Calculations on the La-H pair (La_Hf–Hᵢ) in ferroelectric orthorhombic HfO₂ (charge -1, spin 1/2, about C1 symmetry, nucleus: Hf with 7 O at 2.00 to 2.29 Å and 1 H at 2.21 Å, 2.21 Å from the atom with the most spin) with PBEsol on HSE06 geometries (remark: this charge is never the stable one; the electron may be partly the host's own; the isotropic part lacks core polarization) yield a Hf-177 isotropic HFCC of 7.47 MHz and a dipolar ¹⁷⁷Hf hyperfine coupling constant T (A∥ = a_iso + 2T) of 6.52 MHz.